Computed values

| Compound | Symmetry | Method | Compression modulus [GPa] |
|---|---|---|---|
| SrYAu2Al2 | Pmn21 | MACE-MPA-0 (machine-learned potential) | 62 |